Calculated properties

Within r²SCAN, TaCo2Ni7 (space group P4/nmm, #129) (remark: the magnetic order is undecided) is found to have a total magnetic moment per atom of 0.64 μB per atom.
strontium phosphide (Sr3P2) (space group P-3m1, #164) was studied in r2SCANh, where its volume per atom equals 31.6 Å³/atom.